Simulation summary

We ran MACE-MPA-0 (machine-learned potential) on the (010) surface of alpha-titanium(II) oxide (8.2 Å film) and found that its surface energy per unit area is 0.98 J/m^2. When the (010) surface of HfZr2N3 in C2/m (4.8 Å film) is calculated with PBEsol, the surface energy per unit area is 3.09 J/m^2.